DFT results

With RPBE//r²SCAN+rVV10, we obtain for the etch step (*Si)2(*SiH)SiH + H2O(g) + H2O(g) → (*Si)2(*SiH)Si(OH) + H2(g) + H2O(g) (H2O replacing H, with a second H2O as the proton's relay) on mono-H-terminated Si(100)-(2×1) (one H bonded to each dimer atom) (cell area 1.18 nm²) (remark: r2SCAN+rVV10 missed its lab check on barriers) an activation energy from the adsorbed state of 1.26 eV, an apparent activation barrier relative to the separated reactants of 1.39 eV, an E_a,rev (from the adsorbed products) of 1.73 eV and a max_(i<j) (E_j − E_i) along the reaction path, including desorption of 1.39 eV. With rev-vdW-DF2//r²SCAN+rVV10, we obtain for the reaction ZnEt* → Zn* + Et* (further dissociation; following ZnEt2 → ZnEt* + Et*; the grafted Zn is bonded to three Mo of the surface) on pristine Mo(110) surface (surface supercell of 1.12 nm²) (remark: not checked against measurements) a reaction energy ΔE of -0.48 eV and a reaction energy to the product at the most stable site found of -0.62 eV.